First-principles data

r2SCAN+rVV10 predicts that tetragonal Cd₄BeTe₅ (210) (space group I4̄) has an E_vac − E_VBM of 5.52 eV.

r2SCAN+rVV10 gives monoclinic Ba₂LaAg₅Se₆ (space group C2/m) a lattice thermal conductivity along the a axis at 300 K from the Boltzmann transport equation with r2SCAN of 0.53 W/(m K), a κL along b at 300 K (r2SCAN, phonon BTE) of 0.62 W/(m K), a lattice thermal conductivity κL in the c direction at 300 K from the phonon BTE with the r2SCAN functional of 0.54 W/(m K), a phonon mean free path at 50% cumulative lattice thermal conductivity at 300 K (BTE, r2SCAN) of 10.1 nm, an average lattice thermal conductivity κL at 300 K without isotope scattering (Boltzmann transport equation, r2SCAN) of 0.57 W/(m K) and a four-phonon scattering fraction for heat-carrying modes at 300 K from the Boltzmann transport equation with r2SCAN of 23.2 %.